Task: estimate the r²SCAN result for Lu3Sb5O12 (space group I-43m).
Answer: density 7.25 g/cm³, energy above competing phases -39 meV/atom and cohesive energy 5.37 eV/atom

Task: estimate the GGA-PBEsol result for Mn3TaHf2 (space group P-3m1).
Answer: shear modulus 83 GPa and Young's modulus 219 GPa

Q: What does r²SCAN+rVV10 give for the (10-1) surface plane of Bi6La5Sr (space group C2/m)?
A: The surface energy is 0.61 J/m².

Task: estimate the B3LYP result for AlCuSeS (space group I212121).
Answer: magnetic moment 0.00 μB per atom

Q: What does r²SCANh give for LaAgO2 (space group R-3m)?
A: The theoretical band gap is 4.05 eV.

Task: estimate the HSE result for kesterite AZTS.
Answer: theoretical band gap 1.64 eV

Q: What does Boltzmann equation in the hybrid HSE06, with Gd's mass set to 56 give for GdCuO2 (space group R-3m) (temperature: 300, mass of: Gd, mass: 56.0)?
A: The mean width of the phonons, as a share of their frequency, at 300 K by the Boltzmann equation in HSE06, with one element's mass changed is 1.72 %, the share of the lattice thermal conductivity that is tunnelling between modes at 300 K by the Boltzmann equation in HSE06, with one element's mass changed is 0.66 %, the share of the heat-carrying phonons' scattering that is by four-phonon collisions at 300 K by the Boltzmann equation in HSE06, with one element's mass changed is 9.2 % and the free path beyond which half of the heat is carried at 300 K by the Boltzmann equation in HSE06, with one element's mass changed is 115.0 nm.

Q: What does Boltzmann equation in the hybrid HSE06 give for MgMn2(PO4)2F2 (space group P-1) (remark: without scattering by spins)?
A: The ratio of the best direction's lattice thermal conductivity to the worst's at 300 K by the Boltzmann equation in HSE06 is 2.52, the lattice thermal conductivity in its worst direction at 300 K by the Boltzmann equation in HSE06 is 3.82 W/(m K) and the mean lattice thermal conductivity in HSE06 at 300 K is 6.73 W/(m K).

Q: What does r²SCAN+rVV10 give for the (111) surface plane of SnAlMo3Nb3 (space group Pmm2)?
A: The surface energy is 2.78 J/m².

Q: What does r²SCAN give for the (11-20) surface plane of Mo2Tl3LiO8 (space group P63mc)?
A: The surface energy is 0.28 J/m².

Task: estimate the r²SCAN+rVV10 result for the (10-14) surface plane of Ga3PSe3 (space group R3m).
Answer: surface energy 0.70 J/m²

Q: What does r²SCAN+rVV10 give for Sn3Te2Se (space group P-3m1)?
A: The density is 6.39 g/cm³, the energy above competing phases is 19 meV/atom, the cohesive energy is 3.35 eV/atom and the states at Fermi level is 0.01 per eV per atom.